AgMg2GaTe4 (I-4) / the study of doping limits (r2SCAN, against HSE06's band edges) / p-type doping limit relative to the valence band maximum 0.46 eV / E_CBM − E_pin for n-type doping 0.611 eV
trigonal ordered GaSe₀.₅S₀.₅ (P3̄m1) / the study of doping limits (r2SCAN+rVV10, against HSE06's band edges) / p-type doping limit relative to the valence band maximum -0.55 eV
trigonal ScGeO₃ (P3̄1m) / the study of doping limits (r2SCAN, against HSE06's band edges) / p-type doping limit relative to the valence band maximum 1.67 eV / E_CBM − E_pin for n-type doping 0.78 eV
monoclinic Nb₂TiZnO₈ (C2/c) / the study of doping limits (r2SCAN, against HSE06's band edges) / p-type doping limit relative to the valence band maximum 2.34 eV